Zr₆FeTe₂ (112̄0) (P6̄2m) by r²SCAN -> surface energy 1.30 J m-2
Bi₃ScSe₆ (112̄0) (R3̄) by r2SCAN+rVV10 -> surface energy 0.36 J m-2
ZrW2 (Fd-3m), (111) surface by r²SCAN -> surface energy 3.25 J m-2
Mg2AsN3 (Cmc21), (110) surface by r2SCAN+rVV10 -> surface energy 1.86 J m-2